Computed values

## (110)-oriented CuZn₈ surface (space group I4/mmm), film thickness 11.4 Å
HSE06 results
electron work function: 4.3 eV

## Hf₂Al (space group P6₃/mmc)
LDA results
formation energy per atom: -0.3 eV/atom

## K₂LiRhH₆ (space group Fm3̄m)
r2SCAN results
Hill shear modulus: 20.05 GPa
Young's modulus (Voigt–Reuss–Hill average): 50.38 GPa
elastic modulus C11: 45.97 GPa
elastic modulus C12: 28.73 GPa
elastic modulus C44: 34.88 GPa
ω_max(Γ) of the simulation cell: 1798 cm⁻¹

## TiSnPtS6 (space group Cm), neutral S vacancy (next to 2 Pt and 1 Ti), 27-atom cell
HISS results
calculated largest gap near EF: 0.958 eV
calculated ε(lowest unoccupied) − ε(highest occupied): 0.958 eV